Formula, Symmetry, Method, Remark, Energy of mixing from SiC and GeC in the Ama2 structure [meV/atom]
ordered Si0.25Ge0.75C, Pm, rSCAN, doubtful: it includes the strain energy of another functional's geometry, 34.04